First-principles data

With PET-OMat-S+D3(BJ) (machine-learned potential), we obtain for a neutral Mg-on-Ge antisite in MgAg2GeTe4 (I-42m) (32-atom cell, from the pure elements) a formation energy of -0.78 eV. Calculations on neutral He at an interstitial site (He_i) in ZrBa2S2Te2 (I4/mmm) (35-atom cell, from the pure elements) with DFT-PBEsol yield a formation energy of 0.59 eV. Calculations on neutral antisite Mg on the Ca sublattice (Mg_Ca) (4-fold site) in AgMgCa4 (P4/mmm) (24-atom cell, from the pure elements) with PET-MAD-S 1.6 (machine-learned potential) yield a formation energy of 0.11 eV. With PET-OMAD-S (machine-learned potential), we obtain for the neutral Sn vacancy (V_Sn) (site 2 of 5) in Sn5Ge3Si4 (Pm) (24-atom cell, from the pure elements) a formation energy of 1.48 eV.